{"formula": "rock-salt sodium fluoride", "xc": "r2SCAN0", "energy of formation [eV/atom]": -3.01, "measured": "formation enthalpy = -136 kcal/mol (from solid metal and gaseous halogen)"}
{"formula": "MnRu3", "sg": "Pm-3m", "xc": "r²SCAN", "bulk modulus [GPa]": 219}
{"formula": "Li2Pd(OH)6", "sg": "#147", "case": "(10-12) slab", "xc": "r2SCAN+rVV10", "surface energy [J/m2]": 0.49}
{"formula": "SrPt2", "sg": "Fd-3m", "xc": "r²SCAN", "net moment [μB/atom]": 0.00}